Simulation summary

r²SCAN gives TaNbN (space group P4/nmm) a bulk modulus of 269 GPa.

PET-MAD-S 1.6 (machine-learned potential) predicts that NbZn2Tl (space group P4/mmm) has a bulk modulus of 111 GPa.

MACE-MPA-0 (machine-learned potential) predicts that ordered Mg0.5Cd0.5Cu2P2 (space group C2/m) has a formation energy of -0.09 eV/atom.

r²SCAN gives ordered Sc4.5Al1.5N (space group P-3m1) (at 4 GPa) a lattice constant a of 6.176 Å, a lattice constant c of 7.579 Å, a density of 3.406 g/cm³, a mean distance to the nearest neighbour of 2.364 Å, a shortest distance from Al to its first shell of neighbours of 3.084 Å and a longest distance from Al to its first shell of neighbours of 3.105 Å.

PET-OMAD-S (machine-learned potential) predicts that TiAlMo5 (space group Fmm2) (at 6 GPa) has a volume of 14.8 Å³/atom.

vdW-DF2 gives AgHf (space group P4/nmm) a formation energy of -0.08 eV/atom.

GGA-PBEsol predicts that Mn3Nb2Pt (space group P6_3/mmc) has a lowest optical phonon at the zone centre (negative if imaginary) of 71.55 cm⁻¹.

r²SCAN predicts that titanium orthosilicate (TiSiO4) (space group Cmmm) has a density of 4.261 g/cm³, a mean distance to the nearest neighbour of 1.821 Å, a lattice constant a of 6.221 Å, a lattice constant b of 6.290 Å, a lattice constant c of 2.788 Å and a mean distance from the Ti site to its 6 nearest neighbours of 1.941 Å.

r²SCAN gives AgAs2Na5S8 (space group Pm) (+0.75% uniaxial strain along [010]) a longest distance from Na to its first shell of neighbours of 2.805 Å.

r²SCAN predicts that Al3CeIn5Pd2 (space group Cm) has a calculated band gap of 0.00 eV.

revTPSS gives AlLiO6Zr2 (space group Pmm2) (remark: doubtful: it includes the strain energy of another functional's geometry) a formation energy of -2.80 eV/atom.

r²SCAN gives ordered LaPd2Ga0.5Al1.5 (space group P-4m2) a formation energy of -0.88 eV/atom.

r²SCAN predicts that CaO6Sr5 (space group C2/m) (-3% biaxial strain in the (010) plane) has a volume of 16.0 Å³/atom.

GGA-PBEsol gives B2GeMgO6 (space group R-3) an electron effective mass of 1.05 m_e.

DFT-LDA predicts that stannite Cu2GeHgS4 (space group I-42m) (remark: doubtful: the gap is so narrow that the bands may be crossed or inverted) has a calculated smallest direct gap of 0.033 eV. In the lab, Cu2GeHgS4 (high-temperature orthorhombic, Pmn21) shows a band gap of 1.6 eV.

vdW-DF gives Br3Se (space group Cm) a volume of 35.7 Å³/atom.

r²SCAN gives dicesium pentasulfide (Cs2S5) (space group C2/m) a shear modulus (Hill average) of 9.85 GPa, a Young's modulus (Hill average) of 25.41 GPa, a Poisson's ratio (Hill average) of 0.290, a longitudinal speed of sound in a polycrystal of 3.156 km/s and a transverse speed of sound in a polycrystal of 1.717 km/s.

PET-MAD-S 1.6 (machine-learned potential) gives B8NbV7 (space group C2) a volume of 9.3 Å³/atom.

r²SCAN gives In5LiS4Se4 (space group P-42m) (-1% uniaxial strain along [110]) an energy relative to the unstrained cell of 0.573 meV/atom and a uniaxial stress, positive in tension of -0.636 GPa.

r²SCAN predicts that AuPPt5 (space group P4/mmm) has a density of states within about 0.2 eV of the Fermi level of 0.658 states/eV per atom, a shear modulus (Hill average) of 54.18 GPa, a Young's modulus (Hill average) of 150.8 GPa, an elastic constant C11 of 296.2 GPa, an elastic constant C12 of 247.8 GPa and an elastic constant C13 of 172.6 GPa.

HSE predicts that PtSe3TeZr (space group Cm) (at 1.5 GPa) has a density of states within about 0.2 eV of the Fermi level of 0.097 states/eV per atom.

r2SCAN+rVV10 gives HfPtSe6Sn (space group R3) an electron effective mass of 1.18 m_e.

DFT-LDA gives C3H5F5NNb (space group Pna2_1) a calculated smallest direct gap of 4.426 eV.

DFT-LDA gives CrNb8 (space group I4/mmm) a calculated band gap of 0.00 eV.

HSE gives PbTaY (space group P4/nmm) a formation energy of -0.28 eV/atom.

PET-OMAD-S (machine-learned potential) gives HfMoS8Sn2 (space group C2/m) (+0.8% biaxial strain in the (001) plane) an energy relative to the unstrained cell of 0.732 meV/atom and a mean in-plane stress, positive in tension of 0.665 GPa.

GGA-PBEsol gives Cr4CP3 (space group C2) (at 8 GPa) a density of states within about 0.4 eV of the Fermi level of 0.635 states/eV per atom.

r2SCAN+rVV10 predicts that CrI6Mn2 (space group C2/m) has a magnetic moment of 1.56 μB/atom.

r²SCAN predicts that Ca2LaO6Sb (space group P2_1/c) has a calculated smallest direct gap of 4.604 eV.

PBEsol+DMFT predicts that Hf2V2SiGe (space group I4mm) has a largest lasting moment of a d shell in the paramagnet of 0.211 μB, a largest instantaneous moment of a d shell of 1.852 μB and a mass enhancement of the quasiparticles of 1.201.

r²SCAN gives In3Ga3P5As (space group P3m1) (+1% uniaxial strain along [1-100]) an energy relative to the unstrained cell of 0.784 meV/atom and a uniaxial stress, positive in tension of 1.103 GPa.

r2SCAN+SOC gives AgCu3Pd2 (space group I4/mmm) (I4/mmm order with 67% unlike pairs) a density of states within about 0.4 eV of the Fermi level of 0.266 states/eV per atom.